crystal	space group	system	theory	peak τ-scaled power factor σS²/τ at 300 K [×10¹⁰ W/(m K² s)]	peak τ-scaled power factor σS²/τ at 600 K [×10¹⁰ W/(m K² s)]	peak τ-scaled power factor σS²/τ at 900 K [×10¹⁰ W/(m K² s)]
TaNb3V4O20	No. 6	negative charge carriers (e⁻)	HSE06 + spin-orbit coupling	6.5	17	25
BiTeO4	Cc	electrons	HSE06 + spin-orbit coupling	12	24	30